Computed values

compound  system  theory  remark  lower limit of log_10[R_uptake(W(110))/R_uptake(SiO2)] at 150 °C  upper estimate of log10 of the uptake rate on W(110) relative to SiO2 at 150 °C
bare W(110) vs. a-SiO2 (4.1 OH/nm²)  initial uptake of Hf(NO3)4 after the inhibitor acetic acid (100 Pa; a layer with a one-molecule gap in each cell wherever it stays), precursor pressure at the surface 10 Pa  transition-state theory on r²SCAN+rVV10 (no better than guessing on published processes)  this method missed its lab check on sticking probabilities; first steps on ideal surfaces, not a film's selectivity; one patch of a glass that a learned potential made; the limits are for a further step that takes 1 s or no time; the slab has a lower form; this approach missed its lab check on selectivity; uptake on W(110) is rough  0.0  1.2